Computed values

threefold-coordinated As with a dangling bond, bonded to one As, one Ga and one In, near the interface of Al2O3 on the As-terminated In0.5Ga0.5As(001) surface, 1.4 Å into the In0.5Ga0.5As from interface 2, the lower As-terminated (001) face of In0.5Ga0.5As against Al2O3, total charge 0, reaction: As-H + H2O → As-OH + H2 | RPBE (remark: one path at one site in one model; an end point may not be fully relaxed; may include a change elsewhere in the stack; more than one step, with one saddle converged; not checked against measurements) | energy of the transition state relative to the neutral passivated site alone and H2O in the gas: 1.47 eV
near-interfacial As DB backed by one Al and two Ga in the Al2O3/GaAs(001) heterostructure (As-terminated substrate), 1.0 Å into the GaAs from interface 2, the lower As-terminated (001) face of GaAs against Al2O3, total charge 0, reaction: As-H + H2O → As-OH + H2 | RPBE (remark: one path at one site in one model; more than one step, with one saddle converged; not checked against measurements) | energy of the transition state relative to the neutral passivated site alone and H2O in the gas: 3.26 eV